First-principles data

CaH2O2, sheet, +1.5% biaxial strain in its plane; MACE-MPA-0 (machine-learned potential); strain energy: 1.796 meV/atom; average in-plane stress (tensile positive): 0.828 N/m
Fe$_{2}$Ni$_{5}$ (C2/m), +3% (001) biaxial strain; MEAM (force field); strain energy: 15.92 meV/atom; direction-averaged in-plane stress σ$_{ip}$ (positive for tension): 7.196 GPa